Simulation summary

## La2Al2Te [R-3m]
r²SCAN results
energy of formation: -1.10 eV/atom

## rhombohedral BaO3Ti [R3m, rhombohedral], uniaxial strain ∥ [1-100]: -2.4%
r²SCAN results
lowest optical phonon at the zone centre (negative if imaginary): 160.7 cm⁻¹